First-principles data

Calculations on dmbd release from adsorbed Ru(dmbd)(CO)3, Ru(dmbd)(CO)3* → Ru(CO)3* + dmbd*, on Ru(0001) at a NH precoverage of 3.8 nm⁻² (1.59 nm² cell, dmbd: 2,3-dimethylbutadiene) with r2SCAN+rVV10//rev-vdW-DF2 (remark: the same calculation in rev-vdW-DF2 missed its lab check on clean surfaces' barriers; a ligand is bound by another atom than usual; a lower path may have been missed; only an estimate, as no saddle converged) yield an activation barrier from the adsorbed reactant of 1.88 eV.